Calculated properties

* ordered ZnTe0.25Se0.75 (space group P3m1): HSE06 with spin-orbit coupling excess of the least direct gap over the band gap by HSE06 with spin-orbit coupling 0.00 eV, narrowing of HSE06's band gap by spin-orbit coupling 0.31 eV
* Pb2O3 (space group P-31m): HSE06 with spin-orbit coupling excess of the least direct gap over the band gap by HSE06 with spin-orbit coupling 0.44 eV, narrowing of HSE06's band gap by spin-orbit coupling 0.07 eV